1. formation of RhH(SiH2Cl)Cl(PF3)3 from RhH(PF3)3 and SiH2Cl2 by gas-phase oxidative addition: ωB97X-D3(BJ) (remark: the path may end in a higher isomer of the product) reaction entropy at 298 K and 1 bar -186.2 J/(mol K), zero-point contribution to the reaction enthalpy 7.4 kJ/mol
2. gas-phase addition of HCOOH to WOCl4 to form W(HCOO)(OH)Cl4: ωB97X-D3(BJ) reaction entropy at 298 K and 1 bar -147.8 J/(mol K), zero-point contribution to the reaction enthalpy -0.7 kJ/mol
3. the gas-phase ligand exchange RhH(CO)4 + Ga(CH3)3 → Rh(CH3)(CO)4 + GaH(CH3)2: ωB97X-D3(BJ) reaction entropy at 298 K and 1 bar -5.8 J/(mol K), zero-point contribution to the reaction enthalpy 0.9 kJ/mol
4. gas-phase ligand exchange TaH3Cp2 + Al(CH3)3 → TaH2(CH3)Cp2 + AlH(CH3)2: ωB97X-D3(BJ) reaction entropy at 298 K and 1 bar -4.8 J/(mol K), zero-point contribution to the reaction enthalpy 2.5 kJ/mol
5. gas-phase conversion of Nb(CH3)3Cl2 to Nb(NH2NH)(CH3)3Cl via protonolysis by N2H4 with release of HCl: ωB97X-D3(BJ) reaction entropy at 298 K and 1 bar -32.4 J/(mol K), zero-point contribution to the reaction enthalpy -7.5 kJ/mol
6. gas-phase ligand exchange between BBr2CH3 and Al(CH3)3 to form BBr(CH3)2 and Al(CH3)2Br: ωB97X-D3(BJ) reaction entropy at 298 K and 1 bar 7.4 J/(mol K), zero-point contribution to the reaction enthalpy 5.6 kJ/mol
7. gas-phase conversion of WCl5F to WCl4F2 via protonolysis by HF with release of HCl: ωB97X-D3(BJ) reaction entropy at 298 K and 1 bar -3.0 J/(mol K), zero-point contribution to the reaction enthalpy -3.7 kJ/mol
8. gas-phase protolysis MoH2(EtCp)2 + CH3OH → MoH2(CH3O)(EtCp) + EtCpH, EtCpH: 1-ethylcyclopentadiene: ωB97X-D3(BJ) reaction entropy at 298 K and 1 bar 46.3 J/(mol K), zero-point contribution to the reaction enthalpy -5.9 kJ/mol